Calculations on a Zn atom (bonded to 4 O; 3.78 Å from the defect) at an O vacancy (charge +2; the missing O was bonded to 1 Ga and 3 Zn; nearest metals Zn at 2.2 Å, Zn at 2.4 Å, Ga at 2.4 Å, Zn at 2.6 Å and Ga at 3.1 Å) in amorphous In-Ga-Zn oxide (In:Ga:Zn = 1:1:4) with LAK on r2SCAN geometries (remark: such values missed their lab check; a learned potential made the glass) yield a ⁶⁷Zn quadrupolar coupling constant C_Q of -5.8 MHz.